Compound  Symmetry  Functional  Result
tetragonal Cs2AgF4  -  r2SCAN  CIELAB lightness 22; a* value 4; b* -9; CIELAB chroma C* 9
Cs2LaLuS4  P-3m1  r2SCAN+rVV10  cesium 5p occupation number per atom 5.9; occupied Cs 5p band center relative to the valence band maximum -7.83 eV; lanthanum 5d occupation number per atom 1.8; lanthanum 4f occupation number per atom 0.2; occupied La 4f band center relative to the valence band maximum -0.75 eV; lutetium 5d occupation number per atom 1.7